Ni (100)/SrO (100) stack
functional: r²SCAN+rVV10
shortest interatomic distance across the interface: 2.16 angstrom
dipole potential step across the interface: 3.21 eV